formula  case  method  remark  result
HfO2 on In-terminated InP(001)  In atom (bonded to 2 O at 2.06 to 2.32 Å and 2 P at 2.52 to 2.55 Å; 2.6 Å from the defect's centre; 0.8 Å into the InP from the interface) at interstitial H (charge +1; at the interface) in a stack  r²SCAN ΔSCF on HSE06 geometries  atoms' shifts narrowly missed their lab check; one small model of the interface  core-level In 3d binding-energy shift (relative to the mean line inside the InP without the defect) 0.38 eV
non-crystalline In-Zn oxide of metal composition In:Zn = 2:1  In atom (with a share of the trapped electrons; neighbours O at 2.13, 2.15 and 2.24 Å; nearest metal Zn at 3.20 Å; 1.56 Å from the defect) at an O vacancy (charge 0; the missing O was bonded to 3 In; nearest metals In at 1.6 Å, In at 2.0 Å, In at 2.4 Å, Zn at 3.1 Å and In at 3.5 Å)  LAK ΔSCF on r²SCAN geometries  not checked against measurements; a learned potential made the glass  core-level In 3d binding-energy shift (relative to its element's mean in the defect-free film) -0.24 eV
a-InGaZnO (In:Ga:Zn = 5:1:6)  In atom (with a share of the trapped electrons; neighbours O at 2.08, 2.20, 2.24 and 2.25 Å; nearest metal Zn at 2.71 Å; 2.08 Å from the defect) at an O vacancy (charge 0; the missing O was bonded to 3 In and 1 Zn; nearest metals Zn at 1.6 Å, In at 2.1 Å, In at 2.3 Å, In at 2.8 Å and In at 2.9 Å)  HSE06 ΔSCF on r²SCAN geometries  not checked against measurements; a learned potential made the glass  core-level In 3d binding-energy shift (relative to its element's mean in the defect-free film) -0.62 eV
amorphous InGaZnO4 with a low mass density of 5.53 g cm⁻³  metal atom (of those within 4 Å) whose 1s level changes most at interstitial H (charge +1)  HSE06 ΔSCF on r²SCAN geometries  not checked against measurements; a learned potential made the glass; without the cell's charged background, about 0.2 eV higher per unit of positive charge; some sites include a lasting rearrangement of the glass  core-level In 3d binding-energy shift (relative to its element's mean in the defect-free film, lowest of 12 sites where that is In) -0.30 eV; core-level In 3d binding-energy shift (relative to its element's mean in the defect-free film, highest of 12 sites where that is In) 0.77 eV; core-level In 3d binding-energy shift (relative to its element's mean in the defect-free film, mean over the 8 sites where it's bonded to 5 O) 0.43 eV